Relaxed structures from a DFT study of these cases:
- a 2-atom Bi cluster on bare Si(100), with buckled dimers (p(2×2))
- a single Bi adatom on bare Si(100), with buckled dimers (p(2×2))
- a 3-atom Bi cluster on bare Si(100), with buckled dimers (p(2×2))
- a 4-atom Bi cluster on bare Si(100), with buckled dimers (p(2×2))
- a 5-atom Bi cluster on bare Si(100), with buckled dimers (p(2×2))
- a 6-atom Bi cluster on bare Si(100), with buckled dimers (p(2×2))

They can include metastable forms and reference structures, such as a clean host or a free molecule. Learned potentials proposed many of the starting structures, and made any amorphous part.

A slab (Bi3H16Si56, net moment 1 μB), relaxed in rev-vdW-DF2 with the first 32 atoms held:
75
Lattice="10.8715 0 0 0 10.8715 0 0 0 27.7" pbc="T T F"
H 0.814 0.798 2.007
H 6.227 0.815 2
H 1.92 1.904 2.007
H 7.338 1.927 2
H 3.515 3.532 2.007
H 8.969 3.509 2
H 4.622 4.638 2.007
H 10.08 4.621 2
H 6.25 6.233 2.007
H 0.791 6.251 2
H 7.356 7.34 2.007
H 1.903 7.362 2
H 3.533 8.945 2
H 8.951 8.968 2.007
H 4.644 10.056 2
H 10.057 10.074 2.007
Si 0 0 2.928
Si 5.436 0 2.928
Si 2.718 2.718 2.928
Si 8.154 2.718 2.928
Si 0 5.436 2.928
Si 5.436 5.436 2.928
Si 2.718 8.154 2.928
Si 8.154 8.154 2.928
Si 4.077 1.359 4.287
Si 9.513 1.359 4.287
Si 1.359 4.077 4.287
Si 6.795 4.077 4.287
Si 4.077 6.795 4.287
Si 9.513 6.795 4.287
Si 1.359 9.513 4.287
Si 6.795 9.513 4.287
Si 5.48 2.652 5.638
Si 8.202 5.414 5.642
Si 2.67 5.458 5.642
Si 5.392 8.22 5.638
Si 2.723 0.015 5.667
Si 10.863 2.751 5.668
Si 0.009 8.121 5.668
Si 8.149 10.857 5.667
Si 4.042 4.016 6.849
Si 6.83 6.857 6.849
Si 1.37 1.399 7.004
Si 9.502 9.473 7.004
Si 6.815 1.317 7.107
Si 9.542 4.093 7.118
Si 1.33 6.779 7.118
Si 4.056 9.555 7.107
Si 5.436 5.436 7.98
Si 0 0 8.296
Si 2.747 2.775 8.365
Si 8.125 8.098 8.366
Si 8.182 2.695 8.468
Si 2.689 8.177 8.468
Si 5.436 0 8.563
Si 0 5.436 8.608
Si 6.689 4.208 9.476
Si 4.183 6.664 9.477
Si 9.646 1.364 9.821
Si 1.226 9.509 9.821
Si 4.114 1.502 9.889
Si 1.435 4.008 9.914
Si 9.436 6.864 9.914
Si 6.758 9.371 9.888
Si 2.016 0.715 10.591
Si 8.855 10.158 10.591
Si 5.074 3.405 10.987
Si 3.318 5.07 10.973
Si 7.553 5.802 10.973
Si 5.798 7.468 10.987
Si 0.438 2.299 11.274
Si 10.434 8.573 11.274
Bi 7.067 3.827 12.884
Bi 3.804 7.046 12.884
Bi 5.434 5.435 14.81

A slab (Bi4H16Si56), relaxed in r2SCAN+rVV10 with the first 32 atoms held:
76
Lattice="10.8715 0 0 0 10.8715 0 0 0 27.7" pbc="T T F"
H 0.814 0.798 2.007
H 6.227 0.815 2
H 1.92 1.904 2.007
H 7.338 1.927 2
H 3.515 3.532 2.007
H 8.969 3.509 2
H 4.622 4.638 2.007
H 10.08 4.621 2
H 6.25 6.233 2.007
H 0.791 6.251 2
H 7.356 7.34 2.007
H 1.903 7.362 2
H 3.533 8.945 2
H 8.951 8.968 2.007
H 4.644 10.056 2
H 10.057 10.074 2.007
Si 0 0 2.928
Si 5.436 0 2.928
Si 2.718 2.718 2.928
Si 8.154 2.718 2.928
Si 0 5.436 2.928
Si 5.436 5.436 2.928
Si 2.718 8.154 2.928
Si 8.154 8.154 2.928
Si 4.077 1.359 4.287
Si 9.513 1.359 4.287
Si 1.359 4.077 4.287
Si 6.795 4.077 4.287
Si 4.077 6.795 4.287
Si 9.513 6.795 4.287
Si 1.359 9.513 4.287
Si 6.795 9.513 4.287
Si 8.145 0.005 5.648
Si 5.461 2.704 5.646
Si 10.848 2.744 5.643
Si 8.184 5.411 5.634
Si 5.4 8.185 5.633
Si 2.725 10.862 5.639
Si 2.692 5.458 5.651
Si 0.036 8.117 5.65
Si 1.355 1.37 6.932
Si 4.079 4.089 6.929
Si 6.793 6.8 6.876
Si 9.531 9.489 6.932
Si 6.808 1.36 7.065
Si 9.532 4.092 7.083
Si 1.357 6.781 7.117
Si 4.04 9.511 7.066
Si 5.434 5.48 8.216
Si 8.152 8.117 8.217
Si 10.856 0.016 8.264
Si 2.696 2.756 8.26
Si 5.412 10.87 8.421
Si 8.189 2.709 8.455
Si 0.017 5.414 8.547
Si 2.705 8.163 8.517
Si 6.736 4.14 9.628
Si 6.846 9.455 9.626
Si 4.005 1.403 9.715
Si 9.663 1.374 9.761
Si 1.422 3.956 9.837
Si 4.184 6.773 9.754
Si 9.39 6.816 9.758
Si 1.222 9.536 9.81
Si 1.93 0.748 10.542
Si 4.941 3.238 10.8
Si 8.602 10.435 10.79
Si 3.306 4.938 10.908
Si 7.559 5.896 10.916
Si 6.006 7.706 10.913
Si 10.188 8.685 10.917
Si 0.391 2.336 11.242
Bi 4.434 4.103 13.277
Bi 9.1 9.552 13.276
Bi 7.222 5.363 13.548
Bi 6.34 8.242 13.546

A slab (Bi4H16Si56), relaxed in r2SCAN+rVV10 with the first 32 atoms held:
76
Lattice="10.8715 0 0 0 10.8715 0 0 0 27.7" pbc="T T F"
H 0.814 0.798 2.007
H 6.227 0.815 2
H 1.92 1.904 2.007
H 7.338 1.927 2
H 3.515 3.532 2.007
H 8.969 3.509 2
H 4.622 4.638 2.007
H 10.08 4.621 2
H 6.25 6.233 2.007
H 0.791 6.251 2
H 7.356 7.34 2.007
H 1.903 7.362 2
H 3.533 8.945 2
H 8.951 8.968 2.007
H 4.644 10.056 2
H 10.057 10.074 2.007
Si 0 0 2.928
Si 5.436 0 2.928
Si 2.718 2.718 2.928
Si 8.154 2.718 2.928
Si 0 5.436 2.928
Si 5.436 5.436 2.928
Si 2.718 8.154 2.928
Si 8.154 8.154 2.928
Si 4.077 1.359 4.287
Si 9.513 1.359 4.287
Si 1.359 4.077 4.287
Si 6.795 4.077 4.287
Si 4.077 6.795 4.287
Si 9.513 6.795 4.287
Si 1.359 9.513 4.287
Si 6.795 9.513 4.287
Si 8.109 0.023 5.635
Si 10.829 2.779 5.632
Si 0.041 8.107 5.631
Si 2.751 10.851 5.636
Si 5.461 2.681 5.65
Si 2.712 5.427 5.656
Si 8.164 5.434 5.651
Si 5.423 8.186 5.656
Si 1.369 1.403 6.854
Si 9.492 9.479 6.852
Si 4.082 4.035 6.958
Si 6.804 6.816 6.959
Si 6.777 1.345 7.109
Si 9.492 4.108 7.098
Si 1.377 6.769 7.083
Si 4.093 9.529 7.096
Si 10.832 0.038 8.05
Si 2.726 2.649 8.292
Si 5.434 5.434 8.263
Si 8.186 8.179 8.289
Si 8.129 2.74 8.479
Si 0.003 5.447 8.515
Si 2.733 8.143 8.455
Si 5.431 10.866 8.561
Si 1.24 9.646 9.481
Si 9.594 1.268 9.597
Si 1.381 3.953 9.759
Si 6.653 4.079 9.793
Si 4.21 6.8 9.785
Si 9.54 6.932 9.841
Si 6.871 9.408 9.792
Si 4.003 1.421 9.87
Si 3.442 4.723 10.529
Si 7.447 6.145 10.545
Si 2.11 0.395 10.939
Si 0.447 2.128 10.937
Si 8.677 10.441 10.924
Si 10.47 8.837 10.955
Si 4.991 3.135 11.211
Si 5.89 7.738 11.184
Bi 1.449 9.44 12.913
Bi 8.028 0.712 13.259
Bi 10.183 2.831 13.256
Bi 10.617 0.251 14.737

A slab (Bi4H16Si56), relaxed in PBEsol with the first 32 atoms held:
76
Lattice="10.8715 0 0 0 10.8715 0 0 0 27.7" pbc="T T F"
H 0.814 0.798 2.007
H 6.227 0.815 2
H 1.92 1.904 2.007
H 7.338 1.927 2
H 3.515 3.532 2.007
H 8.969 3.509 2
H 4.622 4.638 2.007
H 10.08 4.621 2
H 6.25 6.233 2.007
H 0.791 6.251 2
H 7.356 7.34 2.007
H 1.903 7.362 2
H 3.533 8.945 2
H 8.951 8.968 2.007
H 4.644 10.056 2
H 10.057 10.074 2.007
Si 0 0 2.928
Si 5.436 0 2.928
Si 2.718 2.718 2.928
Si 8.154 2.718 2.928
Si 0 5.436 2.928
Si 5.436 5.436 2.928
Si 2.718 8.154 2.928
Si 8.154 8.154 2.928
Si 4.077 1.359 4.287
Si 9.513 1.359 4.287
Si 1.359 4.077 4.287
Si 6.795 4.077 4.287
Si 4.077 6.795 4.287
Si 9.513 6.795 4.287
Si 1.359 9.513 4.287
Si 6.795 9.513 4.287
Si 8.147 0.002 5.644
Si 5.462 2.704 5.644
Si 10.849 2.743 5.641
Si 8.185 5.409 5.63
Si 2.692 5.458 5.646
Si 0.038 8.115 5.648
Si 5.399 8.185 5.629
Si 2.723 10.864 5.635
Si 1.355 1.371 6.933
Si 4.081 4.093 6.924
Si 6.794 6.8 6.869
Si 9.531 9.486 6.928
Si 6.812 1.359 7.055
Si 9.533 4.093 7.073
Si 1.358 6.778 7.11
Si 4.038 9.511 7.053
Si 5.434 5.486 8.213
Si 8.151 8.115 8.214
Si 10.855 0.013 8.261
Si 2.699 2.761 8.256
Si 5.411 0 8.4
Si 8.194 2.706 8.439
Si 0.018 5.409 8.534
Si 2.705 8.165 8.501
Si 6.742 4.138 9.607
Si 6.84 9.461 9.609
Si 4.009 1.399 9.695
Si 9.675 1.389 9.748
Si 4.184 6.784 9.74
Si 9.387 6.805 9.741
Si 1.409 3.947 9.827
Si 1.222 9.526 9.795
Si 1.911 0.762 10.474
Si 4.936 3.246 10.77
Si 8.606 10.441 10.758
Si 3.301 4.938 10.873
Si 7.553 5.896 10.901
Si 6.01 7.709 10.901
Si 10.176 8.685 10.883
Si 0.39 2.335 11.251
Bi 4.433 4.125 13.243
Bi 9.101 9.544 13.243
Bi 7.205 5.371 13.525
Bi 6.356 8.246 13.528

A slab (Bi4H16Si56), relaxed in rev-vdW-DF2 with the first 32 atoms held:
76
Lattice="10.8715 0 0 0 10.8715 0 0 0 27.7" pbc="T T F"
H 0.814 0.798 2.007
H 6.227 0.815 2
H 1.92 1.904 2.007
H 7.338 1.927 2
H 3.515 3.532 2.007
H 8.969 3.509 2
H 4.622 4.638 2.007
H 10.08 4.621 2
H 6.25 6.233 2.007
H 0.791 6.251 2
H 7.356 7.34 2.007
H 1.903 7.362 2
H 3.533 8.945 2
H 8.951 8.968 2.007
H 4.644 10.056 2
H 10.057 10.074 2.007
Si 0 0 2.928
Si 5.436 0 2.928
Si 2.718 2.718 2.928
Si 8.154 2.718 2.928
Si 0 5.436 2.928
Si 5.436 5.436 2.928
Si 2.718 8.154 2.928
Si 8.154 8.154 2.928
Si 4.077 1.359 4.287
Si 9.513 1.359 4.287
Si 1.359 4.077 4.287
Si 6.795 4.077 4.287
Si 4.077 6.795 4.287
Si 9.513 6.795 4.287
Si 1.359 9.513 4.287
Si 6.795 9.513 4.287
Si 8.183 5.411 5.643
Si 5.401 8.184 5.644
Si 2.725 10.862 5.649
Si 8.146 0.004 5.658
Si 5.46 2.706 5.657
Si 10.85 2.743 5.654
Si 2.692 5.458 5.66
Si 0.035 8.118 5.661
Si 6.794 6.798 6.899
Si 1.357 1.368 6.954
Si 4.077 4.089 6.952
Si 9.531 9.491 6.955
Si 6.809 1.36 7.08
Si 9.532 4.093 7.097
Si 1.357 6.78 7.133
Si 4.039 9.51 7.081
Si 5.433 5.481 8.249
Si 8.153 8.117 8.249
Si 10.856 0.018 8.297
Si 2.693 2.757 8.293
Si 5.412 0 8.442
Si 8.19 2.709 8.477
Si 2.704 8.163 8.54
Si 0.018 5.412 8.57
Si 6.737 4.135 9.664
Si 6.841 9.458 9.662
Si 4.006 1.398 9.751
Si 9.669 1.389 9.799
Si 4.18 6.777 9.793
Si 9.395 6.814 9.793
Si 1.225 9.533 9.849
Si 1.409 3.951 9.877
Si 1.927 0.751 10.596
Si 8.601 10.444 10.828
Si 4.946 3.23 10.855
Si 3.298 4.938 10.951
Si 7.564 5.89 10.961
Si 6.005 7.709 10.964
Si 10.192 8.679 10.971
Si 0.374 2.351 11.326
Bi 4.428 4.092 13.35
Bi 9.099 9.563 13.346
Bi 7.23 5.356 13.62
Bi 6.324 8.245 13.615

A slab (Bi4H16Si56), relaxed in PBEsol with the first 32 atoms held:
76
Lattice="10.8715 0 0 0 10.8715 0 0 0 27.7" pbc="T T F"
H 0.814 0.798 2.007
H 6.227 0.815 2
H 1.92 1.904 2.007
H 7.338 1.927 2
H 3.515 3.532 2.007
H 8.969 3.509 2
H 4.622 4.638 2.007
H 10.08 4.621 2
H 6.25 6.233 2.007
H 0.791 6.251 2
H 7.356 7.34 2.007
H 1.903 7.362 2
H 3.533 8.945 2
H 8.951 8.968 2.007
H 4.644 10.056 2
H 10.057 10.074 2.007
Si 0 0 2.928
Si 5.436 0 2.928
Si 2.718 2.718 2.928
Si 8.154 2.718 2.928
Si 0 5.436 2.928
Si 5.436 5.436 2.928
Si 2.718 8.154 2.928
Si 8.154 8.154 2.928
Si 4.077 1.359 4.287
Si 9.513 1.359 4.287
Si 1.359 4.077 4.287
Si 6.795 4.077 4.287
Si 4.077 6.795 4.287
Si 9.513 6.795 4.287
Si 1.359 9.513 4.287
Si 6.795 9.513 4.287
Si 8.108 0.024 5.631
Si 5.462 2.679 5.648
Si 10.826 2.783 5.629
Si 8.162 5.435 5.647
Si 0.044 8.104 5.629
Si 2.751 10.851 5.633
Si 2.715 5.423 5.652
Si 5.423 8.188 5.653
Si 1.37 1.407 6.846
Si 9.49 9.476 6.843
Si 4.081 4.03 6.958
Si 6.806 6.819 6.957
Si 6.777 1.341 7.102
Si 9.491 4.112 7.091
Si 1.379 6.764 7.075
Si 4.093 9.532 7.088
Si 10.83 0.041 8.036
Si 2.722 2.647 8.293
Si 5.435 5.433 8.254
Si 8.19 8.18 8.288
Si 2.739 8.138 8.438
Si 8.127 2.741 8.463
Si 0.003 5.449 8.504
Si 5.428 10.867 8.552
Si 1.247 9.644 9.458
Si 9.589 1.268 9.585
Si 1.37 3.951 9.751
Si 6.646 4.067 9.773
Si 4.22 6.809 9.768
Si 9.549 6.936 9.83
Si 6.856 9.399 9.782
Si 4.013 1.428 9.861
Si 3.461 4.707 10.461
Si 7.433 6.156 10.475
Si 2.117 0.396 10.917
Si 0.447 2.116 10.926
Si 10.468 8.851 10.933
Si 8.668 10.438 10.904
Si 5 3.132 11.217
Si 5.888 7.735 11.189
Bi 1.438 9.452 12.884
Bi 8.038 0.707 13.247
Bi 10.195 2.805 13.252
Bi 10.614 0.229 14.725

A slab (Bi4H16Si56), relaxed in rev-vdW-DF2 with the first 32 atoms held:
76
Lattice="10.8715 0 0 0 10.8715 0 0 0 27.7" pbc="T T F"
H 0.814 0.798 2.007
H 6.227 0.815 2
H 1.92 1.904 2.007
H 7.338 1.927 2
H 3.515 3.532 2.007
H 8.969 3.509 2
H 4.622 4.638 2.007
H 10.08 4.621 2
H 6.25 6.233 2.007
H 0.791 6.251 2
H 7.356 7.34 2.007
H 1.903 7.362 2
H 3.533 8.945 2
H 8.951 8.968 2.007
H 4.644 10.056 2
H 10.057 10.074 2.007
Si 0 0 2.928
Si 5.436 0 2.928
Si 2.718 2.718 2.928
Si 8.154 2.718 2.928
Si 0 5.436 2.928
Si 5.436 5.436 2.928
Si 2.718 8.154 2.928
Si 8.154 8.154 2.928
Si 4.077 1.359 4.287
Si 9.513 1.359 4.287
Si 1.359 4.077 4.287
Si 6.795 4.077 4.287
Si 4.077 6.795 4.287
Si 9.513 6.795 4.287
Si 1.359 9.513 4.287
Si 6.795 9.513 4.287
Si 8.11 0.022 5.645
Si 10.83 2.779 5.643
Si 0.041 8.107 5.642
Si 2.75 10.851 5.646
Si 5.46 2.681 5.661
Si 2.714 5.425 5.665
Si 8.162 5.435 5.66
Si 5.424 8.185 5.666
Si 1.371 1.405 6.874
Si 9.49 9.477 6.872
Si 4.084 4.036 6.982
Si 6.804 6.814 6.981
Si 6.777 1.344 7.124
Si 9.492 4.109 7.113
Si 1.379 6.768 7.098
Si 4.093 9.53 7.111
Si 10.832 0.038 8.077
Si 2.728 2.647 8.323
Si 5.434 5.435 8.297
Si 8.187 8.177 8.32
Si 8.127 2.741 8.501
Si 0.004 5.447 8.537
Si 2.738 8.14 8.479
Si 5.431 10.865 8.585
Si 1.246 9.646 9.514
Si 9.589 1.267 9.631
Si 1.379 3.956 9.794
Si 6.651 4.071 9.832
Si 4.215 6.809 9.828
Si 6.859 9.398 9.829
Si 4.017 1.427 9.906
Si 9.543 6.926 9.879
Si 3.448 4.722 10.576
Si 7.443 6.145 10.595
Si 2.124 0.39 10.985
Si 0.445 2.126 10.978
Si 10.474 8.84 10.996
Si 8.664 10.443 10.967
Si 5.009 3.121 11.298
Si 5.877 7.753 11.274
Bi 1.456 9.433 12.984
Bi 8.009 0.716 13.322
Bi 10.186 2.848 13.315
Bi 10.611 0.254 14.823

A slab (Bi5H16Si56, net moment 1 μB), relaxed in r2SCAN+rVV10 with the first 32 atoms held:
77
Lattice="10.8715 0 0 0 10.8715 0 0 0 27.7" pbc="T T F"
H 0.814 0.798 2.007
H 6.227 0.815 2
H 1.92 1.904 2.007
H 7.338 1.927 2
H 3.515 3.532 2.007
H 8.969 3.509 2
H 4.622 4.638 2.007
H 10.08 4.621 2
H 6.25 6.233 2.007
H 0.791 6.251 2
H 7.356 7.34 2.007
H 1.903 7.362 2
H 3.533 8.945 2
H 8.951 8.968 2.007
H 4.644 10.056 2
H 10.057 10.074 2.007
Si 0 0 2.928
Si 5.436 0 2.928
Si 2.718 2.718 2.928
Si 8.154 2.718 2.928
Si 0 5.436 2.928
Si 5.436 5.436 2.928
Si 2.718 8.154 2.928
Si 8.154 8.154 2.928
Si 4.077 1.359 4.287
Si 9.513 1.359 4.287
Si 1.359 4.077 4.287
Si 6.795 4.077 4.287
Si 4.077 6.795 4.287
Si 9.513 6.795 4.287
Si 1.359 9.513 4.287
Si 6.795 9.513 4.287
Si 8.134 0.022 5.642
Si 5.472 2.677 5.65
Si 2.709 5.447 5.643
Si 8.177 5.416 5.634
Si 5.391 8.201 5.64
Si 10.854 2.733 5.655
Si 0.029 8.121 5.652
Si 2.728 10.864 5.654
Si 4.085 4.054 6.912
Si 6.782 6.811 6.87
Si 9.513 9.516 6.909
Si 1.357 1.356 6.964
Si 6.798 1.335 7.103
Si 9.509 4.074 7.07
Si 1.386 6.788 7.084
Si 4.062 9.545 7.099
Si 5.447 5.442 8.18
Si 8.109 8.183 8.192
Si 2.714 2.744 8.285
Si 10.843 10.859 8.283
Si 5.422 0.003 8.547
Si 8.172 2.693 8.481
Si 0.018 5.421 8.457
Si 2.725 8.173 8.501
Si 6.758 4.172 9.65
Si 9.44 6.886 9.583
Si 4.202 6.745 9.678
Si 9.613 1.319 9.785
Si 4.047 1.489 9.838
Si 1.364 3.967 9.773
Si 6.847 9.414 9.774
Si 1.241 9.52 9.811
Si 1.953 0.751 10.565
Si 3.191 4.992 10.837
Si 4.941 3.404 10.927
Si 7.781 5.881 10.855
Si 8.643 10.376 10.922
Si 6.024 7.526 10.962
Si 10.247 8.603 10.975
Si 0.379 2.332 11.191
Bi 9.104 4.897 12.974
Bi 4.148 4.548 13.312
Bi 10.567 7.499 13.425
Bi 5.248 7.426 13.505
Bi 7.922 6.941 14.843

A slab (Bi5H16Si56, net moment 1 μB), relaxed in r2SCAN+rVV10 with the first 32 atoms held:
77
Lattice="10.8715 0 0 0 10.8715 0 0 0 27.7" pbc="T T F"
H 0.814 0.798 2.007
H 6.227 0.815 2
H 1.92 1.904 2.007
H 7.338 1.927 2
H 3.515 3.532 2.007
H 8.969 3.509 2
H 4.622 4.638 2.007
H 10.08 4.621 2
H 6.25 6.233 2.007
H 0.791 6.251 2
H 7.356 7.34 2.007
H 1.903 7.362 2
H 3.533 8.945 2
H 8.951 8.968 2.007
H 4.644 10.056 2
H 10.057 10.074 2.007
Si 0 0 2.928
Si 5.436 0 2.928
Si 2.718 2.718 2.928
Si 8.154 2.718 2.928
Si 0 5.436 2.928
Si 5.436 5.436 2.928
Si 2.718 8.154 2.928
Si 8.154 8.154 2.928
Si 4.077 1.359 4.287
Si 9.513 1.359 4.287
Si 1.359 4.077 4.287
Si 6.795 4.077 4.287
Si 4.077 6.795 4.287
Si 9.513 6.795 4.287
Si 1.359 9.513 4.287
Si 6.795 9.513 4.287
Si 5.467 2.691 5.634
Si 10.851 2.746 5.639
Si 2.681 5.474 5.642
Si 5.399 8.188 5.639
Si 8.171 5.421 5.655
Si 0.026 8.132 5.657
Si 2.735 10.842 5.654
Si 8.153 10.87 5.653
Si 1.346 1.355 6.912
Si 4.073 4.085 6.873
Si 6.779 6.822 6.91
Si 9.529 9.497 6.966
Si 6.807 1.339 7.057
Si 9.541 4.094 7.083
Si 1.359 6.811 7.111
Si 4.053 9.485 7.104
Si 2.734 2.716 8.18
Si 5.398 5.465 8.193
Si 8.174 8.098 8.283
Si 0.036 10.861 8.291
Si 8.169 2.711 8.43
Si 0.005 5.462 8.526
Si 5.446 10.849 8.453
Si 2.689 8.161 8.574
Si 4.039 1.434 9.645
Si 6.735 4.165 9.578
Si 1.494 4.019 9.68
Si 9.571 1.326 9.755
Si 4.127 6.683 9.777
Si 9.462 6.877 9.84
Si 6.82 9.41 9.753
Si 1.239 9.576 9.867
Si 8.878 10.127 10.566
Si 5.075 3.144 10.834
Si 2.256 0.595 10.923
Si 0.557 2.233 10.851
Si 5.966 7.57 10.922
Si 3.32 4.789 10.964
Si 7.622 5.845 10.956
Si 10.446 8.554 11.241
Bi 6.412 2.148 12.928
Bi 1.503 1.781 13.317
Bi 7.894 4.736 13.411
Bi 2.565 4.675 13.514
Bi 5.249 4.149 14.826

A slab (Bi5H16Si56, net moment 1 μB), relaxed in r2SCAN+rVV10 with the first 32 atoms held:
77
Lattice="10.8715 0 0 0 10.8715 0 0 0 27.7" pbc="T T F"
H 0.814 0.798 2.007
H 6.227 0.815 2
H 1.92 1.904 2.007
H 7.338 1.927 2
H 3.515 3.532 2.007
H 8.969 3.509 2
H 4.622 4.638 2.007
H 10.08 4.621 2
H 6.25 6.233 2.007
H 0.791 6.251 2
H 7.356 7.34 2.007
H 1.903 7.362 2
H 3.533 8.945 2
H 8.951 8.968 2.007
H 4.644 10.056 2
H 10.057 10.074 2.007
Si 0 0 2.928
Si 5.436 0 2.928
Si 2.718 2.718 2.928
Si 8.154 2.718 2.928
Si 0 5.436 2.928
Si 5.436 5.436 2.928
Si 2.718 8.154 2.928
Si 8.154 8.154 2.928
Si 4.077 1.359 4.287
Si 9.513 1.359 4.287
Si 1.359 4.077 4.287
Si 6.795 4.077 4.287
Si 4.077 6.795 4.287
Si 9.513 6.795 4.287
Si 1.359 9.513 4.287
Si 6.795 9.513 4.287
Si 8.158 0.024 5.646
Si 5.484 2.708 5.644
Si 10.816 2.739 5.639
Si 8.148 5.404 5.643
Si 2.705 5.484 5.636
Si 2.721 10.828 5.641
Si 0.051 8.146 5.652
Si 5.401 8.159 5.653
Si 1.292 1.309 6.89
Si 4.131 4.145 6.892
Si 6.748 6.745 6.945
Si 9.567 9.549 6.937
Si 6.825 1.363 7.079
Si 9.471 4.069 7.083
Si 1.404 6.828 7.101
Si 4.048 9.483 7.088
Si 2.716 2.724 7.993
Si 8.186 8.121 8.106
Si 0.001 0.02 8.39
Si 0.001 5.447 8.388
Si 5.402 5.443 8.405
Si 5.433 10.859 8.397
Si 8.133 2.718 8.554
Si 2.747 8.159 8.613
Si 3.959 1.479 9.489
Si 1.465 3.969 9.467
Si 6.887 9.384 9.532
Si 9.457 6.875 9.614
Si 9.561 1.34 9.897
Si 6.68 4.095 9.87
Si 1.323 9.606 9.899
Si 4.159 6.743 10
Si 2.322 0.639 10.95
Si 0.605 2.344 10.926
Si 7.799 5.887 10.932
Si 10.286 8.645 10.947
Si 8.55 10.301 10.894
Si 4.758 3.123 10.976
Si 3.021 4.848 10.981
Si 6.166 7.699 11.044
Bi 4.275 1.142 12.829
Bi 1.124 4.093 12.969
Bi 7.111 9.415 13.086
Bi 9.121 5.267 13.225
Bi 9.902 8.122 13.578

A slab (Bi5H16Si56, net moment 1 μB), relaxed in r2SCAN+rVV10 with the first 32 atoms held:
77
Lattice="10.8715 0 0 0 10.8715 0 0 0 27.7" pbc="T T F"
H 0.814 0.798 2.007
H 6.227 0.815 2
H 1.92 1.904 2.007
H 7.338 1.927 2
H 3.515 3.532 2.007
H 8.969 3.509 2
H 4.622 4.638 2.007
H 10.08 4.621 2
H 6.25 6.233 2.007
H 0.791 6.251 2
H 7.356 7.34 2.007
H 1.903 7.362 2
H 3.533 8.945 2
H 8.951 8.968 2.007
H 4.644 10.056 2
H 10.057 10.074 2.007
Si 0 0 2.928
Si 5.436 0 2.928
Si 2.718 2.718 2.928
Si 8.154 2.718 2.928
Si 0 5.436 2.928
Si 5.436 5.436 2.928
Si 2.718 8.154 2.928
Si 8.154 8.154 2.928
Si 4.077 1.359 4.287
Si 9.513 1.359 4.287
Si 1.359 4.077 4.287
Si 6.795 4.077 4.287
Si 4.077 6.795 4.287
Si 9.513 6.795 4.287
Si 1.359 9.513 4.287
Si 6.795 9.513 4.287
Si 5.482 2.712 5.641
Si 10.819 2.737 5.637
Si 2.704 5.483 5.641
Si 0.037 8.154 5.643
Si 5.41 8.152 5.648
Si 2.722 10.83 5.643
Si 8.155 0.031 5.654
Si 8.154 5.391 5.653
Si 1.29 1.314 6.894
Si 4.13 4.138 6.899
Si 6.755 6.742 6.946
Si 9.569 9.556 6.945
Si 6.829 1.387 7.082
Si 9.472 4.039 7.099
Si 1.37 6.828 7.079
Si 4.066 9.486 7.071
Si 2.724 2.709 8.009
Si 8.192 8.12 8.111
Si 10.868 0.037 8.404
Si 5.415 5.432 8.406
Si 10.854 5.44 8.388
Si 5.453 10.87 8.382
Si 2.715 8.172 8.543
Si 8.144 2.695 8.608
Si 3.979 1.461 9.494
Si 1.453 3.97 9.46
Si 6.917 9.418 9.527
Si 9.44 6.862 9.631
Si 6.714 4.116 9.917
Si 4.086 6.758 9.897
Si 1.341 9.615 9.862
Si 9.545 1.276 9.985
Si 2.315 0.662 10.945
Si 0.601 2.354 10.931
Si 4.783 3.127 10.935
Si 3.093 4.827 10.9
Si 6.001 7.76 10.898
Si 10.412 8.543 10.949
Si 7.667 6.033 10.958
Si 8.591 10.154 11.035
Bi 1.537 3.979 13.021
Bi 3.785 1.667 13.087
Bi 6.891 9.211 13.082
Bi 0.186 7.276 13.232
Bi 8.208 6.48 13.592

A slab (Bi5H16Si56, net moment 1 μB), relaxed in r2SCAN+rVV10 with the first 32 atoms held:
77
Lattice="10.8715 0 0 0 10.8715 0 0 0 27.7" pbc="T T F"
H 0.814 0.798 2.007
H 6.227 0.815 2
H 1.92 1.904 2.007
H 7.338 1.927 2
H 3.515 3.532 2.007
H 8.969 3.509 2
H 4.622 4.638 2.007
H 10.08 4.621 2
H 6.25 6.233 2.007
H 0.791 6.251 2
H 7.356 7.34 2.007
H 1.903 7.362 2
H 3.533 8.945 2
H 8.951 8.968 2.007
H 4.644 10.056 2
H 10.057 10.074 2.007
Si 0 0 2.928
Si 5.436 0 2.928
Si 2.718 2.718 2.928
Si 8.154 2.718 2.928
Si 0 5.436 2.928
Si 5.436 5.436 2.928
Si 2.718 8.154 2.928
Si 8.154 8.154 2.928
Si 4.077 1.359 4.287
Si 9.513 1.359 4.287
Si 1.359 4.077 4.287
Si 6.795 4.077 4.287
Si 4.077 6.795 4.287
Si 9.513 6.795 4.287
Si 1.359 9.513 4.287
Si 6.795 9.513 4.287
Si 8.131 0.036 5.647
Si 5.468 2.696 5.644
Si 8.183 5.396 5.64
Si 0.031 8.122 5.633
Si 5.408 8.182 5.631
Si 2.717 10.866 5.649
Si 10.843 2.738 5.651
Si 2.71 5.447 5.651
Si 4.098 4.065 6.937
Si 6.789 6.782 6.879
Si 9.532 9.522 6.889
Si 1.332 1.362 6.959
Si 6.812 1.392 7.104
Si 9.502 4.052 7.104
Si 1.35 6.775 7.076
Si 4.073 9.534 7.056
Si 8.159 8.157 8.144
Si 5.465 5.436 8.241
Si 10.809 0.014 8.291
Si 2.7 2.738 8.268
Si 2.72 8.16 8.429
Si 5.431 0.025 8.454
Si 0.005 5.399 8.487
Si 8.17 2.711 8.58
Si 9.416 6.859 9.635
Si 6.875 9.441 9.611
Si 4.137 6.742 9.66
Si 1.3 9.545 9.721
Si 4.048 1.459 9.768
Si 1.372 3.937 9.791
Si 6.758 4.215 9.799
Si 9.598 1.275 9.89
Si 1.979 0.738 10.543
Si 5.878 7.733 10.828
Si 10.335 8.637 10.819
Si 4.898 3.331 10.908
Si 3.196 4.97 10.863
Si 7.625 6.095 10.95
Si 8.606 10.248 10.992
Si 0.409 2.298 11.228
Bi 5.096 8.791 13.127
Bi 3.95 4.117 13.316
Bi 8.54 6.386 13.44
Bi 8.02 9.454 13.575
Bi 5.73 6.248 14.621
